Q: What does optB88-vdW give for Sn3GeSi2 (Imm2)?
A: The formation enthalpy is 0.14 eV per atom.

Task: estimate the vdW-DF2 result for SrBaGe (F-43m).
Answer: formation enthalpy -0.56 eV per atom

Task: estimate the PET-OMAD-S (machine-learned potential) result for Mg4Sr4Si3Ge (Pm).
Answer: formation enthalpy -0.46 eV per atom

Q: What does rVV10 give for Hf2SiPTe2 (P-4m2)?
A: The formation enthalpy is -0.70 eV per atom.

Task: estimate the mBEEF result for CuPdLa2 (Amm2) (remark: doubtful: it includes the strain energy of another functional's geometry).
Answer: formation enthalpy -0.56 eV per atom

Q: What does PBEsol give for GaAl3O4 (C2)?
A: The formation enthalpy is -2.20 eV per atom.

Task: estimate the vdW-DF3-opt1 result for Zn4BeSe2Te3 (Cm).
Answer: formation enthalpy -0.49 eV per atom

Task: estimate the WC result for Y4Co4InGa (C2/m) (remark: doubtful: it includes the strain energy of another functional's geometry).
Answer: formation enthalpy -0.31 eV per atom

Task: estimate the PET-OMAD-S (machine-learned potential) result for Cu2AgRu (Pmm2).
Answer: formation enthalpy 0.36 eV per atom

Q: What does HSE06 give for Zr3Se2S (R32)?
A: The formation enthalpy is -1.65 eV per atom.

Task: estimate the PBEsol result for Pt3Cd (Cmmm).
Answer: formation enthalpy -0.20 eV per atom

Q: What does PBEsol give for Sr2RbO6At (R-3)?
A: The formation enthalpy is -1.69 eV per atom.

Task: estimate the PET-MAD-S 1.6 (machine-learned potential) result for NbZrCSi (P-3m1).
Answer: formation enthalpy -0.73 eV per atom

Task: estimate the BLYP result for PtSrF (R-3m) (remark: doubtful: it includes the strain energy of another functional's geometry).
Answer: formation enthalpy -2.55 eV per atom

Q: What does HSE06+D3(BJ) give for Nb2SnS2Se4 (P3m1)?
A: The formation enthalpy is -0.79 eV per atom.

Task: estimate the LDA result for Ge2Y2S5 (P-3m1).
Answer: formation enthalpy -1.33 eV per atom

Task: estimate the PBEsol result for AgIn2Ga (Cm).
Answer: formation enthalpy 0.03 eV per atom

Task: estimate the PET-MAD-S 1.6 (machine-learned potential) result for cubic germanium(II) telluride (Fm-3m) (remark: doubtful: it includes the strain energy of another functional's geometry).
Answer: formation enthalpy 0.00 eV per atom
Experimentally, GeTe (R3m) has a formation enthalpy of -7.8 kcal/mol (298 K).

Task: estimate the PET-OMat-S (machine-learned potential) result for IrHfCa (P4/nmm).
Answer: formation enthalpy -0.65 eV per atom

Q: What does HSE06+D3(BJ) give for TiZrHfSe6 (Cm)?
A: The formation enthalpy is -1.44 eV per atom.

Task: estimate the r²SCAN+D3(BJ) result for GaZnPd4P (P4/mmm).
Answer: formation enthalpy -0.51 eV per atom

Q: What does r²SCAN give for Sn3Si11 (R3m)?
A: The formation enthalpy is 0.13 eV per atom.

Task: estimate the r²SCAN+rVV10 result for Ga4Re3MnSi4 (I4mm) (remark: doubtful: it includes the strain energy of another functional's geometry).
Answer: formation enthalpy -0.30 eV per atom

Task: estimate the WC result for sodium metathioantimonite (Pm).
Answer: formation enthalpy -0.72 eV per atom

Q: What does LDA give for ZrHf2S2Se2Te2 (C2/m) (remark: doubtful: it includes the strain energy of another functional's geometry)?
A: The formation enthalpy is -1.27 eV per atom.

Q: What does HSE06+D3(BJ) give for Hf3TeSe5 (P31m)?
A: The formation enthalpy is -1.43 eV per atom.

Q: What does PBEsol give for MgZnCd5O7 (Cm)?
A: The formation enthalpy is -1.29 eV per atom.

Task: estimate the r²SCAN result for Hf3ZrN (Pm-3m).
Answer: formation enthalpy -0.80 eV per atom

Q: What does HSE06 give for Sn3SiGe4 (Amm2)?
A: The formation enthalpy is 0.10 eV per atom.

Task: estimate the r²SCAN result for Ti3InN (Pm-3m).
Answer: formation enthalpy -0.98 eV per atom

Q: What does r²SCAN+D3(BJ)-ATM give for AgGaSe2 (P-4m2)?
A: The formation enthalpy is -0.49 eV per atom.
In experiments on AgGaSe2 (I-42d), the formation enthalpy is -239.4 kJ/mol (298 K, EMF).

Q: What does SevenNet-l3i5 (machine-learned potential) give for MnSiAl (P42/mmc)?
A: The formation enthalpy is -0.33 eV per atom.